Task: estimate the r2SCAN+rVV10 result for the reaction Ru(tmm)(CO)3 → Ru(tmm)(CO)2* + CO* (Ru(tmm)(CO)3 = tricarbonyl(trimethylenemethane)ruthenium) at a full inhibitor layer of butanethiol (bound by BuSH → C4H9* + S* + ½ H2; 2.7 per nm²), less one molecule per cell, on W (110), bare (slab cell with a surface area of 1.48 nm²) (remark: an unconfirmed saddle; the inhibitors move aside, over an unknown barrier).
Answer: Ru–C distance between the reacting atoms in the transition state 2.46 Å, Ru–W distance between the reacting atoms in the transition state 2.49 Å and C–W distance between the reacting atoms in the transition state 2.15 Å

Q: What does rev-vdW-DF2//r2SCAN+rVV10 give for the reaction aniline → NHPh* + H* (by N-H scission, on the surface's metal atoms) on (110)-oriented Mo with a (2×1) superstructure of O in threefold hollows (one O per two surface Mo atoms) (slab cell with a surface area of 1.12 nm²) (remark: r2SCAN+rVV10 missed its lab check on barriers)?
A: The E_a from the adsorbed state is 1.10 eV and the E_TS relative to the separated reactants is -0.12 eV.

Q: What does DFT (r2SCAN) give for an H atom (neighbours Zn at 1.67 Å (which has 3 O), In at 1.81 Å (4 O); nearest O at 2.27 and 2.60 Å) at an O vacancy holding two H (charge +1; as two H on metals; the missing O was bonded to 1 In and 3 Zn; nearest metals Zn at 1.8 Å, Zn at 2.1 Å, In at 2.1 Å, Zn at 2.6 Å and Zn at 3.5 Å) in amorphous In-Ga-Zn-O (In:Ga:Zn = 1:1:2) (remark: a learned potential made the glass; this form is never the stable one in HSE06)?
A: The s-like net spin within the atom's PAW radius is 0.080 electrons.

Q: What does scalar-relativistic Hartree-Fock give for the Ne + Na system (two neutral atoms in free space) (zero of energy at infinitely separated atoms, lowest electronic state obtained) (remark: not checked against measurements)?
A: The energy relative to the separated atoms at R = 0.8 Å is 85.08 eV, the energy relative to the separated atoms at R = 0.9 Å is 58.06 eV, the energy relative to the separated atoms at R = 1 Å is 35.67 eV, the energy relative to the separated atoms at R = 1.1 Å is 21.81 eV, the energy relative to the separated atoms at R = 1.2 Å is 13.38 eV and the energy relative to the separated atoms at R = 1.3 Å is 8.252 eV.

Q: What does PBEsol + Landauer transport give for the asymmetric 40.5° grain boundary (5 -14 3)/(-5 -13 6) (Σ23) in L12 Al3Sc (remark: the same calculation in r2SCAN missed its lab check on pure metals' clean boundaries)?
A: The area-specific resistance is 1.68 fΩ m², the mean electron reflection probability for incidence from the (5 -14 3) grain is 49.4 %, the mean electron reflection probability for incidence from the (-5 -13 6) grain is 49.0 % and the Landauer conductance per unit area is 0.2927 ×10¹⁵ S/m².

Q: What does vdW-DF2 give for fluorine adatom on a clean copper (100) surface (0.99 adsorbates per nm²) (remark: the same calculation in r2SCAN+rVV10 missed its lab check)?
A: The binding energy to the surface (negative if bound) is -4.04 eV and the adsorption energy with respect to 1/2 F₂(g) is -3.13 eV.

Task: estimate the DFT (PBEsol) result for zinc blende AlN doped with 8.33% Lu on the cation sites (cell and ions relaxed to zero stress, single Al₄₄Lu₄N₄₈ SQS cell) (remark: not checked against measurements).
Answer: energy relative to the wurtzite phase 54.8 meV per formula unit

Q: What does ωB97X-D3(BJ) give for gaseous GeH2(NCMe) (name: (acetonitrile)dihydridogermanium)?
A: The central atom–ligand distance d(Ge–H) is 1.587 Å, the Ge–N distance is 2.141 Å, the θ(H–Ge–H) is 93 ° and the θ(H–Ge–N) is 87 °.

Task: estimate the DFT (r2SCAN) result for interstitial O at the coincidence interface of Al-terminated θ-CuAl2(001) with O-terminated α-quartz SiO2(0001) (one solute atom per 1.08 nm², with SiO₂ strained 3.5% and -0.4% to fit a 3:5 surface-cell match at 15° rotation) (remark: this method missed its lab check; an idealized interface, with no sites tried inside the SiO2; the partner has distorted; the conductor would break within itself first; the fracture surfaces are metastable; the bare oxygen-rich face may have a lower form).
Answer: change in Griffith work of interfacial separation per solute atom (Rice-Wang, negative if embrittling), solute on the CuAl₂ fracture surface 0.45 eV and ΔW_sep (solute on the CuAl₂ fracture surface) 0.07 J m⁻²

Task: estimate the DFT (r2SCAN) result for the bcc W(110) / 4 atomic planes of bcc Ta(110) / hcp Ru(0001) junction (listed from the bottom up, matched at 5:5:6 surface cells, strained by up to 2.7%, each crystal's close-packed rows turned from the last one's by 0° then 19°) (remark: an idealized interface).
Answer: vertical distance between the facing atomic planes of Ta and the Ru above it 2.32 Å and smallest Ta–Ru nearest-neighbour separation across the upper Ta/Ru interface 2.51 Å

Q: What does hybrid DFT (HSE06) give for an O vacancy near the interface of monoclinic-phase HfO₂(001) on an amorphous SiO₂ layer (0.2 Å into the monoclinic HfO2 from interface 1, at a site bonded to 2 Hf + 1 Si) (remark: one site in one model; this method missed its lab check)?
A: The Fermi contact coupling of 177Hf at the atom carrying the most spin, charge state -1 is 257.1 MHz.

Q: What does r2SCAN+rVV10 give for the reaction Hf-N + H2O → Hf-OH + H-N of one molecule with one Hf-N bond in Hf₂Si₂O₅N₂ (amorphous) (at one 2.17 Å bond picked as typical, with the attacked Hf bonded to 3 N and 5 O, and the leaving N to 1 Si and 3 Hf at angles of 90°, 109° and 125° to the bond, in the product) (remark: a learned potential made the glass; other bonds change too; the attacked bond doesn't fully break)?
A: The QTAIM charge of the attacked Hf center is 2.55 e, the QTAIM charge of the leaving N atom is -1.79 e, the Bader charge on the O atom of the molecule is -1.34 e and the partial charge (Bader) on the transferred H is 0.39 e.